Computed values

Q: What does harmonic transition-state theory on RPBE//rev-vdW-DF2 give for the O-transfer step from adsorbed HCOOH to the Rh(211) surface, HCOOH* → CHOH* + O*?
A: The log10 of the forward rate constant in s⁻¹ at 200 °C is -0.2, the log10 of the forward rate constant in s⁻¹ at 300 °C is 1.9, the log10 of the forward rate constant in s⁻¹ at 400 °C is 3.4, the log10 kb (s⁻¹ per site, unit coverages) at 300 °C is 2.4 and the log10 of the probability of reaction per surface impingement from the gas at 300 °C is -11.3.

Q: What does harmonic transition-state theory on optB88-vdW//rev-vdW-DF2 give for the reaction RuO(Cp)* → RuO* + (Cp)* on Ru(10-11) (remark: the same calculation in rev-vdW-DF2 missed its lab check on barriers; DFT didn't follow the whole path)?
A: The log10 of the forward rate constant in s⁻¹ at 200 °C is 5.9, the log10 of the forward rate constant in s⁻¹ at 300 °C is 7.1, the log10 of the forward rate constant in s⁻¹ at 400 °C is 7.9 and the log10 kb (s⁻¹ per site, unit coverages) at 300 °C is 4.9.

Q: What does harmonic transition-state theory on optB88-vdW//rev-vdW-DF2 give for the dissociation of adsorbed CH2CHCC into adsorbed CHCHCC and H on the Al/Rh-terminated RhAl(110) surface (remark: the same calculation in rev-vdW-DF2 missed its lab check on barriers)?
A: The log10 of the forward rate constant in s⁻¹ at 200 °C is 6.1, the log10 of the forward rate constant in s⁻¹ at 300 °C is 7.2, the log10 of the forward rate constant in s⁻¹ at 400 °C is 7.9 and the log10 kb (s⁻¹ per site, unit coverages) at 300 °C is 7.8.

Q: What does harmonic transition-state theory on r2SCAN+rVV10//rev-vdW-DF2 give for the reaction SiHBr* → SiH* + Br* on Si-terminated hexagonal MoSi2(10-11) (remark: the same calculation in rev-vdW-DF2 missed its lab check on barriers)?
A: The log10 of the forward rate constant in s⁻¹ at 200 °C is 9.2, the log10 of the forward rate constant in s⁻¹ at 300 °C is 9.8 and the log10 of the forward rate constant in s⁻¹ at 400 °C is 10.2.

Q: What does harmonic transition-state theory on r2SCAN+rVV10//rev-vdW-DF2 give for the reaction CH3C(CH2)O* → CH3CO* + CH2* on Mo(110) (remark: the same calculation in rev-vdW-DF2 missed its lab check on barriers)?
A: The log10 of the forward rate constant in s⁻¹ at 200 °C is 6.1, the log10 of the forward rate constant in s⁻¹ at 300 °C is 7.3, the log10 of the forward rate constant in s⁻¹ at 400 °C is 8.2 and the log10 kb (s⁻¹ per site, unit coverages) at 300 °C is 2.3.

Task: estimate the harmonic transition-state theory on RPBE//rev-vdW-DF2 result for the surface step CHC* ⟶ CH* + C* on the silicon-terminated (112) facet of tetragonal WSi2 (remark: a much lower path may exist).
Answer: log10 of the forward rate constant in s⁻¹ at 200 °C -8.5, log10 of the forward rate constant in s⁻¹ at 300 °C -4.6 and log10 of the forward rate constant in s⁻¹ at 400 °C -1.9

Task: estimate the harmonic transition-state theory on optB88-vdW//rev-vdW-DF2 result for CO_ad → Cad + O_ad on the (110) surface of W (remark: the same calculation in rev-vdW-DF2 missed its lab check on barriers).
Answer: log10 of the forward rate constant in s⁻¹ at 200 °C 6.2, log10 of the forward rate constant in s⁻¹ at 300 °C 7.3, log10 of the forward rate constant in s⁻¹ at 400 °C 8.0, log10 kb (s⁻¹ per site, unit coverages) at 300 °C -8.0 and log10 of the probability of reaction per surface impingement from the gas at 300 °C 0.0

Task: estimate the harmonic transition-state theory on rev-vdW-DF2 result for the reaction CH3C(N)NCH(CH)CH2* → CH3C(N)N* + CH2CHCH* on Al/Co-terminated CoAl(110) (remark: this method missed its lab check on barriers).
Answer: log10 of the forward rate constant in s⁻¹ at 200 °C 7.1, log10 of the forward rate constant in s⁻¹ at 300 °C 8.2, log10 of the forward rate constant in s⁻¹ at 400 °C 9.0 and log10 kb (s⁻¹ per site, unit coverages) at 300 °C 3.7